Calculated properties

formula  space group  system  experimental value  method  remark  result
zinc-blende BiGa(110) slab  -  9.0 Å film  -  PBEsol  -  average nearest-neighbor distance 2.733 Å; separation of the film's two opposite outermost atomic planes 7.354 Å; min. internuclear distance 2.723 Å
monoclinic Ge6Si5Sn  No. 8  neutral antisite Sn on the Si sublattice (site 4 of 5), 36-atom cell  -  PBE0@PBE  -  calculated width of the largest electronic gap close to EF 1.469 eV; calculated energy separation between the highest filled and lowest empty states 1.469 eV
θ-Al2O3  No. 12  -  Al2O3 (phase not stated): formation enthalpy -1678 kJ/mol  PBEsol  doubtful: it includes the strain energy of another functional's geometry  E_f -3.07 eV atom⁻¹
monoclinic GeO8TiZr2  No. 8  substitutional N on the O site (site 6 of 8), 12.5% N  -  revPBE  -  net spin magnetization integrated over the cell 1 Bohr magnetons; maximum site-projected spin moment 0.650 Bohr magnetons